First-principles data

[r2SCAN+rVV10] α-cristobalite SiO2(101) with 4.9 single silanols per nm², band of the bend of OH bonded to two Hf (the higher in wavenumber of 2 such; one mode per cell) at the reacting site after the step Hf-O-H* + HfCl4 → Hf-O-HfCl3* + HCl (earlier: HfCl4 binds at O-H and loses Cl as HCl, then H2O replaces the grafted group's Cl with OH, releasing HCl (three times)), 1.6 nm² cell (remark: not checked against measurements; the product may have lower forms): infrared intensity (per cell, field normal to the surface) = 46 km/mol
[DFT-PBEsol] Si(001)-2×1 with all other surface sites capped by H, band of the Si-H stretch of SiH2 bonded to C and Ge (2 modes per cell) at the reacting site after the step SiH3CH3(g) → SiH2CH3* + H* (at the two atoms of one dimer (bare Ge and bare Ge)), 2.4 nm² cell (remark: not checked against measurements; the product may have lower forms; rough, from few k-points): infrared intensity (per cell, summed over both in-plane directions) = 160 km/mol